First-principles data

Ba3CaIr2O9 (C2/c), (130) surface, ending in 3 O over Ba3CaIr2O3 by r2SCAN -> surface energy 0.99 J/m2
LaMoO4 (C2/c), (110) facet, La termination above O by r2SCAN+U -> surface energy 0.96 J/m2
molybdenum sulfide selenide (MoSeS) (P-3m1), (0001) facet, S termination above Mo by r2SCAN+rVV10 -> surface energy 0.19 J/m2
C2H4O6P2Sn2 (P21/c), (001) surface, ending in Sn over O, HO, H, P, C, O and Sn by r2SCAN+rVV10 -> surface energy 0.86 J/m2
Sr2V3O8 (C2/m), (100) facet, Sr termination above 4 O by r2SCAN+U (remark: The ionisation energy lies outside the usual range, so it may be wrong) -> surface energy 1.03 J/m2
SnSi2O6 (C2/c), (110) surface, ending in O over SnO by r2SCAN -> surface energy 1.09 J/m2
Ba2SrO3 (Fddd), (010) facet, Ba2SrO3 termination above Ba2SrO3 by r2SCAN -> surface energy 0.45 J/m2
SrZn11 (I4_1/amd), (110) facet, a half-occupied layer of SrZn termination above 2 Zn by r2SCAN -> surface energy 1.07 J/m2
Zr2Ir6B (Fm-3m), (111) facet, ZrIr3 termination above B by r2SCAN -> surface energy 2.56 J/m2
triclinic calcium arsenate fluoride apatite, (100) facet, a half-occupied layer of Ca termination above O by r2SCAN -> surface energy 0.68 J/m2
AgInS2 (R-3m), (10-14) surface, ending in AgInS2 over AgInS2 by r2SCAN -> surface energy 0.40 J/m2
CaNiIn2 (Cmcm), (100) surface, ending in CaNiIn2 over CaNiIn2 by r2SCAN -> surface energy 1.11 J/m2
FeSe2 (Pa-3), (100) surface, ending in Se over Fe by r2SCAN -> surface energy 0.93 J/m2
Sr3Ti2O5F4 (I4/mmm), (100) surface, ending in Sr3Ti2O5F4 over Sr3Ti2O5F4 by r2SCAN -> surface energy 0.86 J/m2
magnesium hexafluorogermanate (MgGeF6) (R-3), (10-11) facet, a half-occupied layer of Mg termination above F by r2SCAN -> surface energy 0.85 J/m2
CrB-type CaSi (Cmcm), (001) surface, ending in half a plane of CaSi over CaSi by r2SCAN -> surface energy 0.91 J/m2
Al2WO6 (P-31m), (0001) facet, a half-occupied layer of Al termination above 3 O by r2SCAN -> surface energy 1.35 J/m2
Li3PS4 (Pmn21), (110) surface, ending in Li over S, Li and S by r2SCAN -> surface energy 0.25 J/m2
La3Ni4Ga2 (C2/m), (010) facet, La3Ni4Ga2 termination above La3Ni4Ga2 by r2SCAN -> surface energy 1.23 J/m2
UPt4Au (F-43m), (100) surface, ending in half a plane of U over 2 Pt by r2SCAN -> surface energy 1.72 J/m2
cubic Laves phase lanthanum dialuminide, (110) facet, a half-occupied layer of Al termination above LaAl by r2SCAN -> surface energy 1.16 J/m2
ScFe6Ga6 (Immm), (011) surface, ending in half a plane of Fe over Ga by r2SCAN -> surface energy 1.90 J/m2
Y3ScO6 (R-3), (21-34) surface, ending in YO over YO and O by r2SCAN -> surface energy 1.36 J/m2
Sb2Te2S (Pnma), (110) surface, ending in Te over Te, Sb and Sb by r2SCAN+rVV10 -> surface energy 0.29 J/m2